Calculated properties

## Si(111), with one OH on each top Si atom, gain peak (mostly the O-H stretch of hydrogen-bonded OH bonded to Si) in the infrared difference spectrum (after less before, reacting groups only, field normal to the surface, 20 cm-1 line width) of the step O-H* + MoO2Cl2 → O-MoO2Cl* + HCl, 1.2 nm² cell
r²SCAN+rVV10 results
remark: not checked against measurements; an idealized termination; the product may have lower forms
infrared intensity gained (per cell, as that of one line of the same height): 88 km/mol

## interstitial Cl in the subsurface of Al/Co-terminated CoAl(110), 1.5 Cl atoms/nm², most stable site 2.15 to 4.3 Å deep
rev-vdW-DF2 results
remark: this method missed its lab check on pure metals; magnetic, but relaxed without spin
absorption energy (Cl taken from gaseous HCl minus ½ H2, negative if exothermic): 6.72 eV
energy relative to Cl on the surface: 8.25 eV

## ordered Hf₀.₅Zr₀.₅O₂ (#7), Ti substitutional on Hf complexed with a La substitutional on Zr (Ti_{Hf}–La_{Zr}), polar orthorhombic phase, Hf and Zr in alternate (001) planes, charge -1, atom: Ti with 7 O at 1.85 to 2.42 Å, part of the defect
HSE06 ΔSCF on r²SCAN geometries results
remark: such values missed their lab check, which had only other elements
core-level Ti 2p binding-energy shift (relative to Ti on Hf's site at charge 0): -0.36 eV

## molybdenum interstitial in hydrogenated SiCN glass, 21 at.% hydrogen, charge +1, Fermi level at mid-gap, mean over cells' lowest sites
HSE06 on r²SCAN geometries results
remark: not checked against measurements; the glass is a bond-switching model; the guest binds to a flaw of the glass in some cells; the glass settled further in some cells
solution energy (against a free Mo atom): -3.89 eV

## InN, Sr substitutional on In (Sr_{In}), with the pure elements as reservoirs
r²SCAN with HSE06 band edges results
remark: an unsure finite-size correction; not checked against measurements
formation energy with Fermi level in mid gap: 0.76 eV
most stable charge with Fermi level in mid gap: 0.00 e

## amorphous oxide of In and Ga in the atomic ratio 2:1, O atom (bonded to 4 In; 2.38 Å from the defect) at an O vacancy (charge +2; the missing O was bonded to 4 In; nearest metals In at 2.1 Å, In at 2.2 Å, In at 2.4 Å, In at 2.7 Å and In at 3.2 Å)
r2SCAN meta-GGA results
remark: not checked against measurements; a learned potential made the glass; without the cell's charged background, about 0.2 eV higher per unit of positive charge; with the core hole its sign may differ
initial-state O 1s binding-energy shift (relative to its element's mean in the defect-free film): 0.12 eV
initial-state O 1s binding-energy shift (relative to the same atom without the defect): 0.37 eV

## interstitial H in amorphous In-Sn-Zn oxide (In:Sn:Zn = 4:1:1), mean over samples
HSE06 + transition-state theory with r²SCAN prefactors results
remark: a learned potential made the glass; the activation energy is too high, to judge by measurements on In-Ga-Zn oxides
activation energy of the defect's diffusivity (charge +1, 100 to 400 °C): 1.21 eV

## ordered Mg₀.₇₅Cd₀.₂₅Te (#215), Ti substitutional on Cd (Ti_{Cd}), an ordered alloy
DD-RSH-CAM results
remark: spin-orbit coupling matters here, and is left out; less sure for a partly filled d or f shell; this method missed its lab check
transition level above valence band (+1/0): 1.06 eV
transition level below conduction band (+1/0): 2.30 eV

## monoclinic ZrO₂, Y substitutional on Zr complexed with a F substitutional on O (Y_{Zr}–F_{O}), charge +1, spin 1/2, on the O site with 3 Zr at a mean 2.09 Å, about C1 symmetry, nucleus: F with 2 Zr at 2.13 to 2.29 Å and 1 Y at 2.23 Å, part of the defect, 2.82 Å from the atom with the most spin
PBEsol on HSE06 geometries results
remark: in a test radical the isotropic part was over 25% off the all-electron value
isotropic ¹⁹F hyperfine coupling a: 2.52 MHz
axial ¹⁹F hyperfine coupling b (A∥ = a + 2b): 6.27 MHz

## reaction Ru(MeCp)2* → Ru(MeCp)* + (MeCp)* on Ru(0001) precovered with 7.5 O per nm², 1.59 nm² cell
harmonic transition-state theory on rev-vdW-DF2 results
remark: this method missed its lab check on clean surfaces' barriers; DFT didn't follow the whole path; may be too fast, as any rise to the separated fragments isn't counted
log10 of the forward rate constant in s⁻¹ (200 °C): -7.3
log10 of the forward rate constant in s⁻¹ (300 °C): -3.7
log10 of the forward rate constant in s⁻¹ (400 °C): -1.2
log10 of the reaction probability per collision from the gas (300 °C, if the layer doesn't block it): -9.4

## neutral loss of NSi₂H₆ on electron ionization of gaseous GeCl₃(NSi₂H₆) (products: GeCl₃⁺ + NSi₂H₆ + 2 e⁻)
CCSD(T)//ωB97X-D3(BJ) results
remark: not checked against measurements
thermochemical threshold energy at 0 K: 12.47 eV

## otherwise H-terminated diamond (111) surface, reaction PH3(g) → PH2* + H* (dissociative adsorption) at two neighbouring top atoms (bare C and bare C), 0.88 nm² cell
HSE06-D3(BJ)//r²SCAN+rVV10 results
remark: r2SCAN+rVV10 missed its lab check on barriers; a spin crossing wasn't calculated; a structure isn't fully relaxed; its electronic state is in doubt
transition-state energy (relative to the separated reactants): -0.26 eV

## pristine (111) facet of Rh, ordered monolayer of the alcohol C18H38O (R-OH → RO* + ½ H2, R = octadecyl)
BEEF-vdW on rev-vdW-DF2 geometries results
remark: this kind of calculation missed its lab check
packing density with the lowest energy per molecule (out of 4.02, 4.6 and 5.36): 4.02 molecules/nm²

## diffusion of subsurface S toward the Si-terminated CoSi₂(111) surface, 2.0 S atoms/nm², from its most stable site up to 2.58 Å deep to that on the surface
RPBE on rescaled rev-vdW-DF2 geometries results
remark: not checked against measurements; the thin clean slab is slightly more stable with its upper planes slid; metastable, as a structure with a displaced host atom lies over 1 eV lower; a lower route may have been missed; the saddle leads to a state with a displaced host atom; not the effective barrier, as the route passes a lower minimum that would trap the atom
energy of the saddle point relative to the starting site (without zero-point energy): 0.09 eV

## amorphous InGaZnO4, nearest metal to an H on metal at interstitial H (charge -1)
LAK ΔSCF on r²SCAN geometries results
remark: not checked against measurements; a learned potential made the glass; without the cell's charged background, about 0.2 eV higher per unit of positive charge; some sites aren't minima in HSE06; some sites include a lasting rearrangement of the glass; most sites probably have a lower form
core-level Ga 2p binding-energy shift (relative to its element's mean in the defect-free film, mean over 18 sites where that is Ga): -0.17 eV
core-level Ga 2p binding-energy shift (relative to its element's mean in the defect-free film, lowest of 18 sites where that is Ga): -0.49 eV
core-level Ga 2p binding-energy shift (relative to its element's mean in the defect-free film, highest of 18 sites where that is Ga): 0.48 eV
core-level Ga 2p binding-energy shift (relative to its element's mean in the defect-free film, mean over the 8 sites where it's bonded to 4 O and 1 H): -0.21 eV

## amorphous oxide of In and Zn in the atomic ratio 1:1, Zn atom (neighbours O at 1.82, 1.86 and 2.00 Å; nearest metal Zn at 2.81 Å; 2.62 Å from the defect) at an O vacancy (charge +2; the missing O was bonded to 1 In and 3 Zn; nearest metals In at 1.9 Å, Zn at 2.2 Å, Zn at 2.6 Å, Zn at 3.0 Å and Zn at 3.3 Å)
LAK ΔSCF on r²SCAN geometries results
remark: not checked against measurements; a learned potential made the glass; includes a lasting rearrangement of the glass; without the cell's charged background, about 0.2 eV higher per unit of positive charge
core-level Zn 2p binding-energy shift (relative to its element's mean in the defect-free film): 0.60 eV

## t-phase ZrO₂ (P42/nmc) doped with 6.25% Sc (cation-site basis) and 3.12% Cl (anion-site basis), stress-free, one quasi-random Zr30Sc2O62Cl2 cell
r2SCAN meta-GGA results
remark: the same calculation in r2SCAN+rVV10 missed its lab check; the tetragonal cell is distorted, and is tetragonal only on average; linear only in small fields; functionals disagree widely
mean static permittivity (at fixed strain): 41.6
lowest principal static permittivity (at fixed strain): 19.8
middle principal static permittivity (at fixed strain): 45.7
highest principal static permittivity (at fixed strain): 59.3

## gas-phase dissociative ionization e⁻ + MnCp(CO)(SMe2) → MnCp(SMe2)⁺ + CO + 2 e⁻
B2GP-PLYP-D3(BJ)//ωB97X-D3(BJ) results
remark: not checked against measurements; spin-contaminated
thermochemical threshold energy at 0 K: 5.67 eV

## beta-Ga₂O₃ (#12), Ti substitutional on Ga complexed with a F substitutional on O (Ti_{Ga}–F_{O}), charge +1, spin 1/2, on the O site with 3 Ga at a mean 1.91 Å and the Ga site with 6 O at a mean 2.00 Å, about C1 symmetry, nucleus: Ga with 4 O at 1.82 to 1.87 Å, 3.39 Å from the atom with the most spin
r²SCAN on HSE06 geometries results
remark: the isotropic part lacks core polarization; in a test radical the isotropic part was over 25% off the all-electron value
isotropic ⁶⁹Ga hyperfine coupling a: 26.9 MHz
axial ⁶⁹Ga hyperfine coupling b (A∥ = a + 2b): 0.90 MHz

## wurtzite BeO (#186), B substitutional on Be (B_{Be}), charge -3, atom: Be with 3 O at 1.62 to 1.70 Å, 1 B at 1.77 Å and 2 Be at 2.12 to 2.28 Å, 1.8 Å from the defect
PBEsol ΔSCF on r²SCAN geometries results
remark: such values missed their lab check, which had only other elements
core-level Be 1s binding-energy shift (relative to the perfect crystal): -3.03 eV

## clean amorphous HfO₂ after replacing O with 2 Br at 2.5 nm⁻², recoil ejection of HfBr from the surface, kick along the outward normal to the group HfBr as a whole with ligands that it shared with its neighbours, which has 3 Hf-O, 3 Hf-Br and 1 Br-Hf bonds to the surface and whose Hf lies 1.62 Å below the highest atom, 1.19 nm² cell at 0 K
PBEsol on r²SCAN geometries results
remark: not checked against measurements; a learned potential made the glass
frozen-atom removal energy (to take neutral HfBr far away with every atom frozen): 18.32 eV

## interstitial N at the coincidence interface of Si-terminated CoSi2(111) with two sheets of graphene, one solute atom per 1.10 nm², matched at 3:7 surface cells, rotated by 10.9°, graphene strained by 0.1% and 0.1%
RPBE+D4 results
remark: the same calculation in r2SCAN missed its lab check; an idealized interface, with no sites tried inside the graphene
Rice-Wang change in the work of separation per solute atom (negative if embrittling) (solute on the graphene fracture surface): 5.01 eV

## elementary reaction SiH₂I₂* → SiH₂I* + I* on the Si-terminated (111) surface of C54-phase TiSi₂ at a preadsorbed Cl coverage of 10.3 nm⁻², 1.36 nm² cell
harmonic transition-state theory on RPBE//rev-vdW-DF2 results
remark: the surface itself rearranges; the layer rearranges into a lower form than its reference; the layer has a lower arrangement that the search missed; the barrier may be too high, as the path starts above the reactants' lowest state; counts from the reactant's rearranged layer; the top may be too high, as its layer is in a higher form than the reactant's; may include a further rebuilding of the surface; no saddle was found on the path; the reactant is unbound in this method, so this means little
log10 of the forward rate constant in s⁻¹ (200 °C): -18.6
log10 of the forward rate constant in s⁻¹ (300 °C): -12.9
log10 of the forward rate constant in s⁻¹ (400 °C): -8.9

## gas-phase dissociation Hf(NHtBu)(OMe)3 → Hf(NHtBu)(OMe)2 + OCH3
B2GP-PLYP-D3(BJ)//ωB97X-D3(BJ) results
remark: not checked against measurements
bond dissociation energy at 0 K: 5.21 eV

## zinc blende GaN co-doped with 4.17% Sr and 4.17% Zr on the cation sites, stress-free, one quasi-random Ga44Sr2Zr2N48 cell
HSE06 on r²SCAN+rVV10 geometries results
remark: not checked against measurements
energy relative to the wurtzite phase: 42.9 meV per formula unit

## (101)-oriented alpha-cristobalite SiO₂ with 4.9 Q3 Si-OH surface sites per nm², band of the torsion of OH bonded to Si (one mode per cell) at the reacting site after the step Ge-O-H* + HfCl4 → Ge-O-HfCl3* + HCl (earlier: GeCl4 binds at O-H and loses Cl as HCl, then H2O replaces the grafted group's Cl with OH, releasing HCl (three times)), 1.6 nm² cell
DFT (PBEsol) results
remark: such values missed their lab check in r2SCAN+rVV10; the product may have lower forms; less sure, as it couples to atoms that were held
harmonic wavenumber: 594 cm-1

## Si₂H₆* dissociation to 2 SiH₃* on NiSi₂(111) (Si-terminated) with a preadsorbed PF₃ coverage of 1.7 nm⁻², 1.15 nm² cell
rev-vdW-DF2 results
remark: not checked against measurements; an adsorbed state may be short-lived
reaction energy (each species adsorbed separately): -1.14 eV

## Si_Hf defect near the interface between amorphous HfO₂ and the amorphous SiO₂ beneath it, 0.3 Å into the amorphous HfO2 from interface 2, at a site bonded to 7 O
HSE06 hybrid DFT results
remark: one site in one model; this method missed its lab check
isotropic Hf-177 hyperfine coupling of the atom with the most spin (charge state -1): -33.0 MHz

## H₃O⁺-assisted hydrolysis of TaO(OH)₂–OTaO(OH)₂ (a cluster mimicking Ta₂O₅) at the Ta–O bond in water, 3 further explicit waters, etchant at 1 mol/L, hydrolysis
r²SCAN-D4/SMD//B3LYP-D4 results
remark: this method missed its lab check; includes the metal's uptake of water; the metal may hold too few waters; forms with a further bridge, which can be much lower, were left out
Gibbs energy of the reactant complex relative to the separated reactants (25 °C): -96.8 kJ/mol
Gibbs energy of the transition state relative to the separated reactants (Ta-O breaks, 25 °C): -27.6 kJ/mol
Gibbs energy of the product complex relative to the separated reactants (25 °C): -40.8 kJ/mol

## aqueous [Sc(C3H2O4)(OH)(H2O)4], pentagonal bipyramidal, singlet, ligand bound by 2 carboxyl O; ligand, in any protonation state: malonate
ωB97M-V/SMD//B3LYP-D4 with 12 explicit outer waters results
total intrinsic atomic orbital charge on the outer waters: 0.12 e

## planar-constrained hexagonal h-Zn₀.₆₇Mg₀.₃₃O doped with Hf on 4.17% of cation sites and charge-balanced by 4.17% cation vacancies, stress-free, one quasi-random Zn28Mg16Hf2O48 cell
r²SCAN+rVV10 results
volume per cation site: 22.48 Å³
c/a ratio: 1.267

## reaction Ni(EtCp)2* → Ni(EtCp)* + (EtCp)* on Ni/Si-terminated NiSi(111) precovered with 3.9 I per nm², 1.54 nm² cell
optB88-vdW//rev-vdW-DF2 results
remark: the same calculation in rev-vdW-DF2 missed its lab check on clean surfaces' barriers; the barrier may be too high, as the path starts above the reactants' lowest state; any barrier to entering the layer is left out
energy of the transition state relative to the gas-phase reactant: -0.54 eV